Computed values

the reaction Ir(MeCp)(cod)(g) + 14 NH3(g) → Ir(s) + 14 HCN(g) + 47/2 H2(g) (cod: 1,5-cyclooctadiene) was studied in r²SCAN+rVV10//rev-vdW-DF2 (remark: this method missed its lab check, putting depositions too far uphill), where its ΔE_rxn (electronic) equals 33.61 eV, its reaction free energy at 200 °C with each gas at 1 bar equals 13.51 eV, its reaction free energy at 300 °C with each gas at 1 bar equals 10.45 eV and its reaction free energy at 400 °C with each gas at 1 bar equals 7.34 eV.
Within r²SCAN+rVV10//rev-vdW-DF2, the reaction Rh(C2H4)2(acac)(g) + 3 NH3(g) → Rh(s) + 2 C2H4(g) + 3 HCN(g) + 2 CO(g) + 13/2 H2(g) (acac: acetylacetonate) (remark: this method missed its lab check, putting depositions too far uphill) is found to have a ΔE_rxn (electronic) of 10.99 eV, a reaction free energy at 200 °C with each gas at 1 bar of 2.93 eV, a reaction free energy at 300 °C with each gas at 1 bar of 1.60 eV and a reaction free energy at 400 °C with each gas at 1 bar of 0.27 eV.
the reaction Ru(PhEt)(chd)(g) + 8 NH3(g) → Ru(s) + C6H6(g) + 8 HCN(g) + 14 H2(g) (PhEt: ethylbenzene, chd: 1,3-cyclohexadiene) was studied in rev-vdW-DF2 (remark: this method missed its lab check, putting depositions too far uphill), where its ΔE_rxn (electronic) equals 17.20 eV, its reaction free energy at 200 °C with each gas at 1 bar equals 4.89 eV, its reaction free energy at 300 °C with each gas at 1 bar equals 3.00 eV and its reaction free energy at 400 °C with each gas at 1 bar equals 1.08 eV.
Within rev-vdW-DF2, the reaction Mo(CH2CHCH2)Cp(CO)2(g) + 5/2 N2H4(g) → Mo(s) + CH2CCH2(g) + 5 HCN(g) + 2 CO(g) + 11/2 H2(g) (remark: this method missed its lab check, putting depositions too far uphill) is found to have a ΔE_rxn (electronic) of 9.03 eV, a reaction free energy at 200 °C with each gas at 1 bar of 0.38 eV, a reaction free energy at 300 °C with each gas at 1 bar of -1.07 eV and a reaction free energy at 400 °C with each gas at 1 bar of -2.52 eV.